## As1 F1 Mg1 Sr1 (#129)
r2SCAN results
mean Bader basin volume (Sr): 18.3 Å³
mean Bader basin volume (Mg): 6.4 Å³
mean Bader basin volume (As): 43.6 Å³
mean Bader basin volume (F): 14.8 Å³

## C22H42N4NiO6 (#2)
r²SCAN+rVV10 results
mean Bader basin volume (N): 9.5 Å³
mean Bader basin volume (H): 6.2 Å³
mean Bader basin volume (Ni): 8.9 Å³
mean Bader basin volume (C): 7.4 Å³
mean Bader basin volume (O): 16.1 Å³

## Ga2 Hg1 S1 Te3 (#1)
r²SCAN+rVV10 results
mean Bader basin volume (Hg): 27.8 Å³
mean Bader basin volume (Ga): 16.7 Å³
mean Bader basin volume (Te): 38.6 Å³
mean Bader basin volume (S): 29.8 Å³

## B2 Hf1 Ni5 O10 (#62)
r²SCAN+U results
mean Bader basin volume (Ni): 8.8 Å³
mean Bader basin volume (Hf): 9.7 Å³
mean Bader basin volume (B): 1.6 Å³
mean Bader basin volume (O): 11.9 Å³

## TaMnIrZn (I-4m2)
r2SCAN results
mean Bader basin volume (Ta): 13.9 Å³
mean Bader basin volume (Mn): 11.9 Å³
mean Bader basin volume (Ir): 21.6 Å³
mean Bader basin volume (Zn): 12.0 Å³

## C1 Co1 Cu1 Y2 (#123)
r2SCAN results
mean Bader basin volume (Y): 15.7 Å³
mean Bader basin volume (Co): 17.7 Å³
mean Bader basin volume (Cu): 25.4 Å³
mean Bader basin volume (C): 13.3 Å³

## Ag1 Au2 Zn5 (#139)
r2SCAN results
mean Bader basin volume (Ag): 17.6 Å³
mean Bader basin volume (Au): 20.3 Å³
mean Bader basin volume (Zn): 12.8 Å³

## Sr2LaPt4Ga3 (P-4m2)
r2SCAN results
mean Bader basin volume (Sr): 18.8 Å³
mean Bader basin volume (La): 21.7 Å³
mean Bader basin volume (Pt): 27.8 Å³
mean Bader basin volume (Ga): 16.9 Å³